Calculated properties

triclinic Al₂BaSiSe₆ in #1, -1.2% biaxial strain in the (010) plane; r2SCANh; calculated electronic band gap: 3.35 eV
RuPt5Al6 in C2/m; r²SCAN; volume per atom: 14.2 A^3/atom
rhombohedral Fe₂CuIO₆ in #146; SevenNet-0 (machine-learned potential) (remark: doubtful: the cell is unstable against strain in DFT); VRH shear modulus G: 31.59 GPa; polycrystalline Young's modulus (Hill): 84.48 GPa; stiffness matrix element C11: 142.5 GPa; stiffness matrix element C12: 97.04 GPa; stiffness matrix element C13: 47.66 GPa; stiffness matrix element C33: 123.7 GPa
Pb4GeSn3 in Cmm2; DFT-LDA; heat of formation: 0.15 eV/atom